amorphous HfO2 with 6.7 OH per nm², then modified (OH replaced by F: 5.0 per nm²), recoil ejection of HfF from the surface, kick along the outward normal to the group HfF as a whole, which has 3 Hf-O and 2 Hf-F bonds to the surface and whose Hf lies 1.91 Å below the highest atom, 1.19 nm² cell at 0 K, one trajectory after a recoil of 17.33 eV, the departing fragment being the kicked atoms with any ligands that hung on them, less any that have broken away | r2SCAN molecular dynamics (remark: a learned potential made the glass) | kinetic energy of the departing fragment along the normal (at 170.8 fs) 1.74 eV | kinetic energy of the departing fragment along the normal (at 218.8 fs) 1.20 eV
hydroxylated hexagonal La2O3(0001), with 10.0 OH per nm², Al atom (in AlClHO; bonded to O and Cl, and to 2 O of the surface) of the adsorbed product of the step O-AlCl2* + H2O → O-AlCl(OH)* + HCl (earlier: AlCl3 monomer binds at O-H and loses Cl as HCl), coverage 0.83 per nm² | HSE06 ΔSCF on r2SCAN+rVV10 geometries (remark: its lab check passed, but had no case like this; one of several forms of this termination; the surface is metastable, as it has a lower form; its calibration, in a metal, may not carry over; the product may have lower forms; a little less sure, as it converged slowly) | core-level Al 2p3/2 binding energy (from the vacuum level of the adsorbate-free surface, calibrated to one measured line) 77.44 eV
a shorted capacitor of tetragonal (P4mm) BaTiO3 (001) between Ru(0001) electrodes, 11 cation planes thick, ending in TiO2, hcp Ru strained to fit the film, abrupt single-domain model | r2SCAN+rVV10 (remark: not checked against measurements; carriers spilled into the film in r2SCAN+rVV10, so barriers and fields reflect a pinned band edge, not the interface) | out-of-plane zero-field polarization of the structure in the film's middle 16.9 μC/cm² | electric displacement field in the film's middle 16.0 μC/cm²
θ-Al2O3 (space group C2/m), vacancy of O next to interstitial H, charge 0, spin 1/2, on the O site with 3 Al at a mean 1.79 Å, about Cs symmetry, nucleus: O with 4 Al at 1.80 to 2.01 Å, 3.43 Å from the atom with the most spin, mean of 2 alike | r2SCAN on HSE06 geometries (remark: this charge is never the stable one; in a test radical the isotropic part was over 25% off the all-electron value) | isotropic ¹⁷O hyperfine coupling a -13.5 MHz | axial ¹⁷O hyperfine coupling b (A∥ = a + 2b) -2.08 MHz
amorphous ternary oxide containing indium and zinc in a mole ratio of 1 to 2, In atom (bonded to 6 O; 2.20 Å from the defect) at an O vacancy (charge +2; the missing O was bonded to 2 In and 2 Zn; nearest metals In at 2.2 Å, Zn at 2.2 Å, In at 2.3 Å, Zn at 2.8 Å and Zn at 3.4 Å) | DFT-r2SCAN (remark: such values missed their lab check, which had only other elements; a learned potential made the glass) | quadrupole coupling C_Q of ¹¹⁵In 168 MHz | field-gradient asymmetry η 0.21
clean Mo(110), band of the torsion of CH3 bonded to three Mo (one mode per cell) at the reacting site before the step Me* → CH2* + H* (earlier: Me is adsorbed alone), 1.1 nm² per periodic cell | r2SCAN+rVV10 (remark: not checked against measurements) | infrared intensity (per cell, field normal to the surface) 0.0 km/mol
the reaction Si2H6* → 2 SiH3* on Si-terminated NbSi2(10-12) precovered with 5.2 I per nm², 1.53 nm² cell | rev-vdW-DF2 (remark: this method missed its lab check on clean surfaces' barriers; the surface itself rearranges; an adsorbed state may be short-lived; the layer rearranges into a higher form than its reference, and a lower one may exist; no saddle, and the path may rise further) | energy of the proposed path's top above the adsorbed reactant 1.55 eV
gaseous tfac, name: the neutral radical of the trifluoroacetylacetonato ligand | binary-encounter-Bethe (BEB) theory on G0W0 levels//ωB97X-D3(BJ) (remark: this method missed its lab check) | peak total electron-impact ionization cross section 15.9 Å²
amorphous phase of MgAl2O4, one He atom, at one cell's bottleneck, in a ring of 4 Al and 4 O atoms, centred 1.67 Å from the nearest atom of the undisturbed glass, closest contact He to Al 2.00 Å | r2SCAN+rVV10 (remark: a learned potential made the glass; bonds of the glass change) | length of the hop over the barrier 4.2 Å | largest net move of an atom of the glass in the hop over the barrier 0.2 Å | barrier of that single hop from its shallower side (at coarser settings) 0.91 eV | barrier of that single hop from its deeper side (at coarser settings) 0.95 eV
α-cristobalite SiO2(101) with 4.9 single silanols per nm², Ga atom (in CH5GaN; bonded to N and C, and to 2 O of the surface) of the adsorbed product of the step O-GaMe2* + NH3 → O-GaMe(NH2)* + CH4 (earlier: GaMe3 binds at O-H and loses Me as CH4), coverage 0.61 per nm² | r2SCAN+rVV10 (remark: the product may have lower forms) | bond length Ga-N 1.89 Å | bond length Ga-C 1.93 Å | shortest bond length Ga-O (to the surface) 1.84 Å | longest bond length Ga-O (to the surface) 2.14 Å | height above the adsorbate-free surface's top heavy atom 0.9 Å
a free-standing (001) film of 10 cation layers cut from rutile (P42/mnm) TiO2, 2×2 cell, with 8 HF taken up on each face per 84 Å² cell | r2SCAN+rVV10 (remark: not checked against measurements; sensitive to the arrangement of H) | mean bond length of OH bound to 2 cations (at the face with the higher vacuum level) 1.99 Å | mean Bader charge of OH bound to 2 cations (at the face with the higher vacuum level) -0.58 e | mean bond length of H2O bound to 1 cation (at the face with the higher vacuum level) 2.11 Å | mean Bader charge of H2O bound to 1 cation (at the face with the higher vacuum level) 0.08 e
vacant O site with 2 N occupying 2 adjacent O sites, near the amorphous SiO2/amorphous InGaZnO4 interface, 3.3 Å deep in a-InGaZnO4, measured from interface 1 | HISS (remark: one site in one model; shallow levels aren't counted; includes a wider rearrangement of the stack; a more oxidized form may be more stable) | stable charge with the Fermi level at the VBM of amorphous InGaZnO4 6 e | stable charge with the Fermi level at the CBM of amorphous InGaZnO4 0.00 e
clean Cu(100), ordered monolayer of the thiol C6H5F9S (R-SH → RS* + ½ H2, R = 1H,1H,2H,2H-perfluorohexyl) | optB88-vdW on rev-vdW-DF2 geometries (remark: this kind of calculation missed its lab check; without the metal adatoms that real thiolates bind) | packing density with the lowest energy per molecule (out of 2.25, 2.63 and 3.16) 2.25 molecules/nm²
rutile GeO2 (space group P42/mnm), C on O's site | DFT-HSE06 | distance from the C atom to its nearest neighbour, O (charge +6) 1.25 Å | displacement of the C atom from the lattice site (charge +6) 1.67 Å | distance from the C atom to its nearest neighbour, O (charge +4) 1.40 Å | displacement of the C atom from the lattice site (charge +4) 1.85 Å | distance from the C atom to its nearest neighbour, O (charge +2) 1.48 Å | displacement of the C atom from the lattice site (charge +2) 1.29 Å
interstitial C near the interface of Si4O5N2 on Si(001), 0.7 Å into the Si from interface 2, bonded to 1 H + 3 Si at charge +2, bonded to 3 Si at charge -2 | DFT-r2SCAN (remark: one site in one model; one charge is only metastable; the defect moves or rebonds away from this site; the same calculation in HSE06 missed its lab check) | transition level above valence band of Si (+2/+1) -1.22 eV
diamond cubic Si (space group Fd-3m), Bi on Si's site next to a vacancy of Si, charge -1, spin 1, about C3v symmetry, nucleus: Si with 4 Si at 2.36 to 2.37 Å, 3.92 Å from the atom with the most spin, mean of 6 alike | DFT-HSE06 | net spin on the atom (in its Voronoi cell) 0.029 electrons | net s spin on the atom (in its PAW sphere) 0.002 electrons | net p spin on the atom (in its PAW sphere) 0.011 electrons | net d spin on the atom (in its PAW sphere) 0.001 electrons
N3≡Ga• dangling bond near the Al2SiO5/GaN(0001) interface, 0.9 Å into the GaN from interface 1, the Ga face, (0001), of GaN against Al2SiO5, total charge 0, reaction: Ga-H → bare Ga + H on a nearby anion | DFT-r2SCAN (remark: one path at one site in one model; not checked against measurements) | forward barrier 2.05 eV
monoclinic ZrO2 (space group P21/c), F on O's site next to Ti on Zr's site, charge -1, spin 1, on the O site with 3 Zr at a mean 2.09 Å, about C1 symmetry, nucleus: Zr with 7 O at 2.09 to 2.27 Å, 3.28 Å from the atom with the most spin | DD-PBE0 on HSE06 geometries (remark: hardly checked against measurements for such a metal; the isotropic part lacks core polarization) | axial ⁹¹Zr hyperfine coupling b (A∥ = a + 2b) -0.64 MHz
the reactant complex of the gas-phase protolysis RuCl2(CO)3 + HI → RuClI(CO)3 + HCl, singlet | ωB97X-D3(BJ) | Ru-Cl distance (bond that the reaction breaks) 2.38 Å | Ru-Cl Mayer bond order (bond that the reaction breaks) 0.83 | H-I distance (bond that the reaction breaks) 1.62 Å | H-I Mayer bond order (bond that the reaction breaks) 0.93 | Ru-I distance (bond that the reaction forms) 2.72 Å | Ru-I Mayer bond order (bond that the reaction forms) 0.56
ruthenium thermal ALD on the Ru(0001) surface by alternating Ru(PF3)5 and O3 pulses, doses: 10 Pa for 2 s then 100 Pa for 10 s, with 5 s purges | a mean-field microkinetic model on optB88-vdW//rev-vdW-DF2 (worse than guessing on published processes) (remark: this model missed its lab check; no growth of Ru, with solid RuO2 favoured; that may be false, as this functional puts deposition too far uphill) | net Ru growth per cycle (200 °C) 0.028 atoms/nm²
adsorbed manganese cluster of 2 atoms on clean GaN(10-10), minimum-energy configuration found, non-reacted with the surface | HSE06+D3(BJ)//r2SCAN+rVV10 (remark: the same calculation in r2SCAN+rVV10 missed its lab check; the intact adatom is only metastable) | binding energy per atom against isolated adatoms (positive if bound) -0.01 eV | energy to detach one atom as an isolated adatom -0.02 eV
Ru/o-ZrO2/Ru stack in short circuit ((111)-oriented Pca2_1 film, (0001)-oriented metal), 6 cation planes thick, hcp Ru strained to fit the film, abrupt single-domain model, polarization counted from cubic fluorite, polarized from bottom to top, with one O vacancy just under cation plane 3 from the bottom (by its place in the cubic fluorite), on a site that is fourfold in the bulk, one per 46 Å², neutral cell | PBEsol on r2SCAN+rVV10 geometries (remark: not checked against measurements) | vacancy formation energy (relative to O2 at 0 K, uncorrected) 5.88 eV
amorphous In-Ga oxide (In:Ga = 1:5), Ga atom (with a share of the trapped electrons; neighbours O at 1.82, 1.86 and 1.91 Å; nearest metal Ga at 2.43 Å; 1.27 Å from the defect) at an O vacancy (charge 0; the missing O was bonded to 1 In and 2 Ga; nearest metals Ga at 1.3 Å, Ga at 1.8 Å, In at 2.4 Å, Ga at 3.3 Å and Ga at 3.6 Å) | r2SCAN ΔSCF (remark: not checked against measurements; a learned potential made the glass) | core-level Ga 2p binding-energy shift (relative to its element's mean in the defect-free film) -1.04 eV
ScF3 (100) facet at its site of sixfold coordination, reaction Sc* + 3 F* + H(Me2amd)(g) → Sc vacancy + ScF2(Me2amd)(g) + HF(g) (Me2amd = N,N'-dimethylacetamidinate) at a top Sc atom (originally bonded to 6 F), 1.62 nm² slab cell | HSE06-D3(BJ)//r2SCAN+rVV10 (remark: r2SCAN+rVV10 missed its lab check on which materials etch; includes a rearrangement of the surface; the vacancy's form may be peculiar to r2SCAN+rVV10) | overall reaction energy per atom removed 4.91 eV